Calculated properties

At the r²SCAN+rVV10 level, Nb3SIBr6 (P3m1) shows an exfoliation energy of 18.6 meV/Å², an exfoliation energy of 76 meV/atom, a layer step in vacuum level of 1.06 eV, a layer thickness between outermost nuclei of 3.43 Å and a layer strain when freed of 0.0 %.